{"formula": "Pd4B", "sg": "C2/c", "xc": "r²SCAN", "formation energy from the elements [eV per atom]": -0.24}
{"formula": "NaV3O7", "sg": "P1", "xc": "r2SCANh", "formation energy from the elements [eV per atom]": -2.62}
{"formula": "MnW23N48", "sg": "C222", "xc": "r²SCAN", "formation energy from the elements [eV per atom]": -0.25}
{"formula": "Ag2CdSiTeSe3", "sg": "Cm", "xc": "r2SCAN+rVV10", "formation energy from the elements [eV per atom]": -0.34}